Computed values

| formula | symmetry | method | remark | mixing energy relative to ScZn₂ and AgZn₂ in the P63/mmc structure [meV per atom] |
|---|---|---|---|---|
| Ag₃ScZn₈ | P3m1 | r²SCAN+SOC | doubtful: it includes the strain energy of another functional's geometry | -13.97 |